| Formula | Symmetry | Functional | Result |
|---|---|---|---|
| KPbOF | F-43m | vdW-DF-cx | density 6.18 g/cc; energy above the convex hull of competing phases 105 meV atom⁻¹ |
| Ti2Pb2N | P-3m1 | DFT-r2SCAN | density 8.87 g/cc; cohesive energy 4.73 eV atom⁻¹; DOS at EF 0.484 per eV per atom |
| BaPbAl4O2(BO3)4 | P-1, #2 | DFT-r2SCAN | density 3.86 g/cc; cohesive energy 6.33 eV atom⁻¹ |
| LaTa2Ru3 | P4/mmm, #123 | DFT-PBEsol | density 12.73 g/cc; energy above the convex hull of competing phases 13 meV atom⁻¹; DOS at EF 0.69 per eV per atom |